DFT results

compound & space group & system & theory & remark & result & observed \\
\hline
Li₂HfTeO₆ & R3, rhombohedral & - & r²SCAN+rVV10 & - & G-modulus 34 GPa; Young's modulus E 90 GPa & - \\
Ca2SbF2 & I4/mmm & no spin & r²SCAN & - & volume 19.6 A^3/atom & - \\
LaCr₃ & Cmcm, orthorhombic & - & r²SCAN & - & ΔHf 0.06 eV per atom & - \\
Sr₅GeP₂ & P2₁/c, monoclinic & - & r²SCAN & - & theoretical density 3.69 g cm⁻³; signed distance to the hull of all other phases (positive above) -1 meV atom⁻¹; cohesive energy 3.48 eV per atom & - \\
HfV₄O₆ & P3̄1m, trigonal & - & r²SCAN+U & - & G-modulus 95 GPa; Young's modulus E 241 GPa & - \\
BeB2O4 & Cc & - & r²SCAN & - & G-modulus 175 GPa; Young's modulus E 424 GPa & - \\
CoMn₂WO₆ & R3, rhombohedral & - & r²SCAN+U & - & G-modulus 52 GPa; Young's modulus E 140 GPa & - \\
Mo₂Mn₄Al₃C₃ & Cmcm, orthorhombic & - & r²SCAN & - & bulk modulus B0 104 GPa & - \\
CaAlGe3 & P-3m1 & - & r²SCAN & - & volume 22.7 A^3/atom & - \\
K₂Co₃(P₂O₇)₂·2H₂O & P2₁/c, monoclinic & - & r²SCAN+U & - & max. atomic moment 2.65 μ_B; saturation magnetization 0.00 T; E(lowest non-FM order) − E(FM) -1 meV per magnetic atom & - \\
BaPrZnSbO₆ & Pc, monoclinic & - & r²SCAN & - & volume 13.2 A^3/atom & - \\
SrCuAsF7 & P21/c & - & r²SCAN & the magnetic order is undecided & magnetization M 0.00 μB/atom & - \\
Ti₄Mn₆GeSi & P3̄m1, trigonal & - & r²SCAN & - & volume 13.8 A^3/atom & - \\
Al(AsF₆)F₂ & C2/m, monoclinic & - & r²SCAN & - & volume 12.2 A^3/atom & - \\
LiBa₂BrO₆ & P3̄m1, trigonal & - & r²SCAN & - & theoretical density 5.54 g cm⁻³; cohesive energy 3.95 eV per atom & - \\
VOF & P21/c & - & r²SCAN+U & - & bulk modulus B0 158 GPa & - \\
BaCoTe₃ & P4mm, tetragonal & - & r²SCAN & - & theoretical density 5.77 g cm⁻³; signed distance to the hull of all other phases (positive above) 203 meV atom⁻¹; cohesive energy 3.46 eV per atom; density of states at the Fermi level 0.40 per eV per atom & - \\
Y₂CoVN₄ & P2₁/c, monoclinic & - & r²SCAN & - & theoretical density 5.90 g cm⁻³; signed distance to the hull of all other phases (positive above) 21 meV atom⁻¹; cohesive energy 5.91 eV per atom; density of states at the Fermi level 0.07 per eV per atom & - \\
Rb₂K₂ZrPo₄ & C2/c, monoclinic & - & r²SCAN & - & theoretical density 4.57 g cm⁻³; signed distance to the hull of all other phases (positive above) -3 meV atom⁻¹; cohesive energy 3.00 eV per atom & - \\
MgTe & P3̄m1, trigonal & - & r²SCAN+rVV10 & - & theoretical density 4.10 g cm⁻³; cohesive energy 2.76 eV per atom & MgTe (phase not stated): density = 3.86 g/cm³ (hexagonal), cohesive energy = 2.86 eV per atom (heats of formation) \\
YMo₂N₃ & P3̄, trigonal & - & r²SCAN & - & ΔHf -1.02 eV per atom & - \\
ZnZrGeO₅ & Pbam, orthorhombic & - & r²SCAN+U & - & magnetization M 0.00 μB/atom & - \\
Hf₂TeO₆ & P1̄, triclinic & - & r²SCAN+rVV10 & - & ΔHf -2.93 eV per atom & - \\
Nb₃Mo₂C & P4₁32, cubic & - & r²SCAN & - & magnetization M 0.00 μB/atom & - \\
LiBaBiIrO₆ & Cm, monoclinic & - & HSE06 & - & computed band gap 1.50 eV & - \\
NiAs-type CrTe & P6₃/mmc, hexagonal & - & r²SCAN & - & ΔHf -0.37 eV per atom & - \\
MnRhAl & P4/mmm, tetragonal & - & r²SCAN & - & computed band gap 0.00 eV & - \\
cubic perovskite SrTiO₃ & - & - & the RPA on formation and cohesion (on r²SCAN's orbitals) & from hcp Ti & RPA formation energy -3.40 eV per atom & formation enthalpy = -398.9 kcal/mol \\
Mg2MnRuN4 & P4/mmm & - & r²SCAN & - & magnetization M 0.00 μB/atom & - \\
MgMo₃Co₄Ge₄ & I4̄2m, tetragonal & (001) surface, without spin polarization & r²SCAN+rVV10 & may be polar & E_surf 2.75 J/m² & - \\
BaHfSe₃ & Pnma, orthorhombic & (110) surface & r²SCAN+rVV10 & - & E_surf 0.65 J/m² & - \\
HfNbNi2 & P4/nmm & - & r²SCAN & - & theoretical density 10.68 g cm⁻³; signed distance to the hull of all other phases (positive above) 182 meV atom⁻¹; cohesive energy 5.72 eV per atom; density of states at the Fermi level 0.65 per eV per atom & - \\